crystal & system & method & remark & E$_{sol}$ (wurtzite ZnO consumed, monoclinic HfO$_{2}$ released) [eV per Zn] & doping-induced change in the vacuum-level step (face with the higher undoped vacuum level minus face with the lower) [eV] \\
\hline
Pca2_1 Hf$_{0.5}$Zr$_{0.5}$O$_{2}$ (100) slab in vacuum (6 cation layers) & polar axis c, Hf and Zr in alternating planes, 1×2 cell, bare, doped with 1 Zn for Hf and 1 O vacancy per 51 Å² cell, dopants in the outermost cation layer at the face with the lower vacuum level before doping & LDA on r2SCAN+rVV10 geometries & not checked against measurements & -0.264 & 0.00 \\